Calculated properties

crystal	space group	system	method	remark	result
threefold-coordinated Si atom bonded to two Si and one O, close to the Al2O3/Si(001) interface	-	0.6 Å into the Si from interface 2, the lower (001) face of Si against Al2O3, total charge +1, reaction: Si-H + H on an anion → bare Si + H2	r²SCAN	one path at one site in one model; the same calculation in HSE06 missed its lab check	energy of the transition state relative to the neutral dangling bond alone, H2 in the gas and a hole at the valence edge of Si 0.33 eV; energy of the final state relative to the neutral dangling bond alone, H2 in the gas and a hole at the valence edge of Si -0.04 eV
HfO2, polar orthorhombic phase (Pca21)	-	(101) thin film under -1% epitaxial strain, equal biaxial, single-domain, Cartesian 1 along the longest lattice vector, 3 along +P with fluorite as the zero of polarization	r2SCAN+rVV10	-	clamped-ion piezoelectric constant e33 0.63 C/m²; internal-strain part of the piezoelectric constant e33 -2.13 C/m²; clamped-ion elastic constant C33 462 GPa
the reaction BH2N(CH3)2* → BHN(CH3)2* + H* on Mo(110)	-	-	optB88-vdW//rev-vdW-DF2	the same calculation in rev-vdW-DF2 missed its lab check	activation barrier from the adsorbed reactant 0.52 eV; energy of the transition state relative to the gas-phase reactant -1.88 eV
elementary step AlH(CH3)Cl* → AlH(CH3)* + Cl* at the Al/Ni-terminated (110) surface of NiAl	-	-	harmonic transition-state theory on optB88-vdW//rev-vdW-DF2	the same calculation in rev-vdW-DF2 missed its lab check on barriers	log10 of the forward rate constant in s⁻¹ (200 °C) 6.4; log10 of the forward rate constant in s⁻¹ (300 °C) 7.5; log10 of the forward rate constant in s⁻¹ (400 °C) 8.3; log10 of the backward rate constant in s⁻¹ (300 °C, per site at unit coverages) 11.2; log10 of the reaction probability per collision from the gas (300 °C) 0.0
a-InGaZnO4 (low density, 5.53 g/cc)	-	O atom (bonded to 1 In, 1 Ga and 1 Zn at 1.84 to 2.07 Å), defect-free, melt-quenched sample 2	r2SCAN with semicore states	such values missed their lab check; a learned potential made the glass	quadrupole coupling C_Q of ¹⁷O 4.23 MHz
cyclo[CCH(O)CHCH2CHCH](ads) + O(ads) → cyclo[CCH(O)CHCHCHCH](ads) + OH(ads) on Ir(211)	-	-	RPBE//rev-vdW-DF2	-	activation barrier from the separately adsorbed reactants 1.43 eV
the gas-phase reaction YCl2(NEt2) → YCl2 + NEt2	-	-	a collision-limit estimate on ωB97M-V//PBE0-D3(BJ)	not checked against measurements	log10 of an upper bound on the high-pressure rate constant in s⁻¹ (200 °C) -22.0; log10 of an upper bound on the high-pressure rate constant in s⁻¹ (300 °C) -14.8; log10 of an upper bound on the high-pressure rate constant in s⁻¹ (400 °C) -9.7
bixbyite In2O3	Ia-3, #206	point defect N_O, charge +2, C1 symmetry, local vibrational mode: the only one, mainly a stretch of O-N	r²SCAN	its lab check passed, but had no case like this	isotope shift of the harmonic wavenumber (¹⁵N in place of ¹⁴N at the defect's N) -17.2 cm-1; isotope shift of the harmonic wavenumber (¹⁸O in place of ¹⁶O at an O 1.41 Å from the defect's N) -24.7 cm-1
transition state for the gas-phase ligand-exchange reaction MoOCl4 + Al(CH3)3 → MoO(CH3)Cl3 + Al(CH3)2Cl	-	step 1 of the 2-step path with 2S+1 = 1	ωB97X-D3(BJ)	-	Mo-Cl distance (bond that the reaction breaks) 2.47 Å; Mo-Cl Mayer bond order (bond that the reaction breaks) 0.69; Al-C distance (bond that the reaction breaks) 2.06 Å; Al-C Mayer bond order (bond that the reaction breaks) 0.67; Mo-C distance (bond that the reaction forms) 2.57 Å; Mo-C Mayer bond order (bond that the reaction forms) 0.45
substitutional Ni on one Si site 4.1 Å below the Si-terminated NbSi2(10-12) surface	-	-	rev-vdW-DF2	-	height of Ni above the clean surface's top atoms -4.06 Å; displacement of Ni from the lattice site 0.08 Å; distance from Ni to the nearest Si 2.43 Å; distance from Ni to the nearest Nb 2.64 Å; Bader charge of Ni -0.44 e; largest displacement of a host atom 0.28 Å
CH2NH2* → CHNH2* + H* on the Al-terminated θ-CuAl2(001) surface	-	-	RPBE//rev-vdW-DF2	-	activation barrier from the adsorbed reactant 1.60 eV
molecule of O2 occupying an interstice in an amorphous oxide of In and Zn in the atomic ratio 1:1	-	at a site beside a void where it rests at charge 0 as a triplet O2 molecule, with O bonded to Zn at 2.39 Å, and O bonded to Zn at 2.46 Å, Fermi level at the conduction band minimum, against O2 gas	r²SCAN	a learned potential made the glass; not checked against measurements, and a related check on crystals missed; without dispersion; one site in one model; includes a lasting rearrangement of the glass	formation energy (charge -2) 0.36 eV
MoF(OH)4(H2O)⁻ (aq)	-	S = 1 state in an octahedral environment	ωB97M-V/SMD//B3LYP-D4 with 12 explicit outer waters	-	total intrinsic atomic orbital charge on the outer waters -0.30 e
Σ75 (7-51)[11-2] symmetric tilt grain boundary in rock-salt TiC	-	-	r²SCAN	-	shortest C-C distance 1.37 Å; shortest C-Ti distance 1.97 Å; shortest Ti-Ti distance 2.76 Å
gas-phase electron-impact dissociative ionization e + WOS2 → WS2⁺ + O + 2e	-	-	r2SCAN-D4//ωB97X-D3(BJ)	not checked against measurements	thermochemical threshold energy at 0 K 14.73 eV
wurtzite AlN:In with 25% cation substitution and In columns running along the c axis	-	no external stress, supercell composition Al36In12N48, one polar domain	LDA	the same calculation in r2SCAN+rVV10 missed its lab check	piezoelectric constant d33 5.9 pm/V; piezoelectric constant d31 -2.7 pm/V; piezoelectric constant d15 -4.3 pm/V; piezoelectric constant d33,f of a clamped film (along c) 4.22 pm/V